First-principles data

Within r2SCAN+rVV10, tetragonal BiOI [P4/nmm] (gap: own, wavelength: 450, thickness: 500) is found to have a refractive-index anisotropy at 450 nm of 0.531.